Simulation summary

PBEsol with spin–orbit coupling + Boltzmann transport run on fluorite PtAl2(110) under a thin melt-quenched Al2O3 layer, layer of 51 atoms per nm², mean of 2 samples, 148 Å² surface cell (remark: the same calculation in r2SCAN missed its lab check on pure metals; a learned potential made the layer) finished: diffuse scattering fraction 1 - p (0 for specular scattering) = 0.873, resistivity increase due to surface scattering times film thickness, per surface, for thick films, averaged over the direction of current flow = 13.48 μΩ cm nm, surface-scattering contribution to the resistivity–thickness product per surface, thick-film limit, current along [11̄0] = 14.01 μΩ cm nm, surface-scattering contribution to the resistivity–thickness product per surface, thick-film limit, current along [001] = 12.94 μΩ cm nm